Relaxed structures from a DFT study of the reaction Ru(dmpd)2* → Ru(CH3C(CH)CHC(CH2)CH3)(dmpd)* + H* on Ru(0001) precovered with 5.0 H per nm²

They can include metastable forms and reference structures, such as a clean host or a free molecule. Learned potentials proposed many of the starting structures, and made any amorphous part.

A slab (H8Ru100), relaxed in rev-vdW-DF2 with the first 50 atoms held:
108
Lattice="13.5531 0 0 -6.7765 11.7373 0 0 0 27.5" pbc="T T F"
Ru 0 1.565 6
Ru 2.711 1.565 6
Ru 5.421 1.565 6
Ru 8.132 1.565 6
Ru 10.842 1.565 6
Ru -1.355 3.912 6
Ru 1.355 3.912 6
Ru 4.066 3.912 6
Ru 6.777 3.912 6
Ru 9.487 3.912 6
Ru -2.711 6.26 6
Ru 0 6.26 6
Ru 2.711 6.26 6
Ru 5.421 6.26 6
Ru 8.132 6.26 6
Ru -4.066 8.607 6
Ru -1.355 8.607 6
Ru 1.355 8.607 6
Ru 4.066 8.607 6
Ru 6.776 8.607 6
Ru -5.421 10.955 6
Ru -2.711 10.955 6
Ru 0 10.955 6
Ru 2.711 10.955 6
Ru 5.421 10.955 6
Ru 1.355 0.782 8.138
Ru 4.066 0.782 8.138
Ru 6.777 0.782 8.138
Ru 9.487 0.782 8.138
Ru 12.198 0.782 8.138
Ru 0 3.13 8.138
Ru 2.711 3.13 8.138
Ru 5.421 3.13 8.138
Ru 8.132 3.13 8.138
Ru 10.843 3.13 8.138
Ru -1.355 5.477 8.138
Ru 1.355 5.477 8.138
Ru 4.066 5.477 8.138
Ru 6.777 5.477 8.138
Ru 9.487 5.477 8.138
Ru -2.711 7.825 8.138
Ru 0 7.825 8.138
Ru 2.711 7.825 8.138
Ru 5.421 7.825 8.138
Ru 8.132 7.825 8.138
Ru -4.066 10.172 8.138
Ru -1.355 10.172 8.138
Ru 1.355 10.172 8.138
Ru 4.066 10.172 8.138
Ru 6.777 10.172 8.138
Ru 0 1.56 10.27
Ru 2.715 1.563 10.258
Ru 5.421 1.561 10.273
Ru 8.133 1.563 10.274
Ru 10.837 1.564 10.264
Ru -1.353 3.912 10.271
Ru 1.358 3.913 10.282
Ru 4.066 3.911 10.276
Ru 6.777 3.913 10.269
Ru 9.489 3.912 10.268
Ru -2.715 6.26 10.259
Ru -0.002 6.257 10.264
Ru 2.712 6.255 10.264
Ru 5.427 6.257 10.252
Ru 8.133 6.253 10.267
Ru -4.066 8.608 10.271
Ru -1.352 8.606 10.274
Ru 1.354 8.605 10.276
Ru 4.066 8.605 10.281
Ru 6.777 8.605 10.272
Ru -5.416 10.959 10.276
Ru -2.712 10.96 10.256
Ru -0.005 10.957 10.27
Ru 2.709 10.957 10.264
Ru 5.423 10.957 10.272
Ru 4.068 0.782 12.33
Ru 6.777 0.793 12.336
Ru 9.488 0.793 12.333
Ru 5.438 3.122 12.333
Ru 8.135 3.115 12.331
Ru 10.837 3.123 12.33
Ru -1.381 5.482 12.345
Ru 4.091 5.488 12.347
Ru -2.696 7.818 12.331
Ru 5.401 7.8 12.35
Ru -4.032 10.16 12.349
Ru -1.374 10.178 12.349
Ru 1.368 0.817 12.353
Ru 12.174 0.812 12.354
Ru -0.01 3.115 12.355
Ru 2.725 3.102 12.355
Ru 1.356 5.501 12.379
Ru 6.759 5.466 12.357
Ru 9.512 5.463 12.358
Ru -0.008 7.809 12.355
Ru 2.708 7.802 12.356
Ru 8.153 7.814 12.376
Ru 1.352 10.188 12.371
Ru 4.056 10.173 12.373
Ru 6.785 10.172 12.401
H -0.001 0.025 13.41
H -0.022 4.71 13.413
H 2.739 4.701 13.407
H 8.139 6.225 13.424
H -5.393 9.386 13.434
H -0.025 9.412 13.418
H 2.702 9.418 13.428
H 5.426 9.39 13.42
